DFT results

DFT-r2SCAN gives monoclinic V₂Cr₂C₃ (space group No. 12) a mean imaginary dielectric constant ε₂ due to interband transitions at wavelengths of 800 to 2500 nm of 42. r2SCAN+rVV10 shifted to the HSE06 gap gives tetragonal Sr₈Sb₅I (space group No. 82) a long-wavelength refractive index of 2.89, an electronic dielectric constant of 8.33, an index of refraction at 589 nm of 3.95, a Δn (long-wavelength limit) of 0.035, a birefringence Δn at 589 nm of 0.091 and a photon energy at which the direct absorption coefficient reaches 1 μm⁻¹ of 1.94 eV. DFT-r2SCAN gives GaSnS2 (space group I4/mcm) a hyperbolic spectral bandwidth Δ(ħω) of 1.06 eV and a mean imaginary dielectric constant ε₂ due to interband transitions at wavelengths of 800 to 2500 nm of 5.3. r2SCAN+rVV10 gives monoclinic LaCuSnSe₃ (space group No. 11) a magnitude of CQ(Cu) of 10.0 MHz, a highest ν_NQR(Cu) of 5.28 MHz, a Vzz at the Sn nucleus of -8.47 ×10²¹ V/m² and an asymmetry parameter η of the Sn EFG tensor of 0.01. r2SCAN+rVV10 gives orthorhombic RaMgS₂ (space group No. 59) a me* of 0.47 m₀. r2SCAN+rVV10 gives tetragonal NiInTe₂ (space group No. 122) a mean Bader charge on nickel atoms of 0.08 e, a mean Bader charge on indium atoms of 0.71 e and a mean Bader charge on tellurium atoms of -0.40 e. DFT-r2SCAN gives tetragonal Sc₅SnS₄ (space group No. 87) an interband ε2 at 0.5 eV of 37, an interband ε2 at 0.75 eV of 15, an interband ε2 at 1 eV of 6.6, an interband ε2 at 1.25 eV of 4.7, an interband ε2 at 1.5 eV of 5.0 and an interband ε2 at 2 eV of 9.8. DFT-r2SCAN gives hexagonal Er₃NiGaS₇ (space group No. 173) a closest Ga–S contact distance of 2.24 Å, a closest Ni–S contact distance of 2.42 Å and a closest Er–S contact distance of 2.72 Å.